DFT results

Within r²SCAN, Ti4CN (I-4m2) is found to have a formation energy from the elements of -1.11 eV per atom. silver bismuth selenide (AgBiSe2) (R3m, No. 160) was studied in RPA@r2SCAN (remark: doubtful: it includes the strain energy of another functional's geometry), where its formation energy from the elements equals -0.14 eV per atom. In experiments on AgBiSe2 (P-3m1), the formation enthalpy is -94.1 kJ/mol (298 K, EMF). Within r²SCAN, MgV2O4 (Cmcm) (remark: not the ground state; doubtful) is found to have a formation energy from the elements of -2.66 eV per atom. Ti3Co2Cu (P4/mmm, No. 123) was studied in RPA@r2SCAN, where its formation energy from the elements equals -0.22 eV per atom.